CoTiPr2O6 [Fm-3m] by DFT (PBEsol) => mean density of states in a window of roughly ±0.2 eV centred on EF 1.917 states/eV per atom, spin polarisation in the vicinity of the Fermi level 83.49 %, largest atomic spin magnetic moment 2.072 μ_B
Si5C4Ge [R3m], at 4 gigapascals by DFT (PBEsol) (remark: doubtful: the cell's symmetry or starting geometry may have kept it from a lower structure) => mean density of states in a window of roughly ±0.2 eV centred on EF 0.229 states/eV per atom